DFT results

Calculations on cubic Ca₃AsBr₃ (space group No. 221) with hybrid DFT (HSE06) yield a calculated least direct gap of 2.49 eV and a calculated band gap with spin-orbit coupling of 2.42 eV.
Calculations on monoclinic MgCoP₂O₇ (space group No. 14) with hybrid DFT (HSE06) yield a calculated least direct gap of 4.92 eV.